Simulation summary

compound & symmetry & case & theory & remark & result \\
\hline
ceria (CeO2) & - & Ru on Ce's site, with the pure elements as reservoirs & HSE06 hybrid DFT & a hybrid suits this metal reservoir poorly; not checked against measurements & formation energy in the +4 charge state with the Fermi level at the valence band maximum 5.22 eV; formation energy in the +3 charge state with the Fermi level at the valence band maximum 5.41 eV; formation energy in the +2 charge state with the Fermi level at the valence band maximum 6.26 eV; formation energy in the +1 charge state with the Fermi level at the valence band maximum 8.30 eV; formation energy in the -1 charge state with the Fermi level at the valence band maximum 12.92 eV; formation energy in the -2 charge state with the Fermi level at the valence band maximum 16.03 eV \\
Pb2ZrTiO6 & R3m & Cr on Pb's site, on the 3a site with 9 O neighbours at a mean 2.77 Å, with the pure elements as reservoirs & HSE06 hybrid DFT & a lower state may be missing; a hybrid suits this metal reservoir poorly; not checked against measurements & formation energy in the -2 charge state with the Fermi level at the valence band maximum 5.86 eV \\